Calculations on iron at the titanium position in anatase TiO₂ (charge +1, spin 3/2, about D2d symmetry, nucleus: Ti with 6 O at 1.88 to 2.01 Å, 3.04 Å from the atom with the most spin, mean of 4 alike) with HSE (remark: not checked against measurements; a lower, rearranged state exists) yield a nuclear quadrupole coupling constant CQ of ⁴⁷Ti of 7.11 MHz and an electric field gradient asymmetry parameter of 0.07.
With r2SCAN on HSE06 geometries, we obtain for magnesium at the titanium position in tetragonal SrTiO₃ in I4/mcm (charge -1, spin 1/2, about C1 symmetry, nucleus: Ti with 6 O at 1.87 to 2.08 Å, 1.95 Å from the atom with the most spin) (remark: this charge is never the stable one; some of the distortion may be the host's own) a nuclear quadrupole coupling constant CQ of ⁴⁷Ti of 23.1 MHz and a spin density integrated over the atom's Voronoi cell of -0.033 electrons.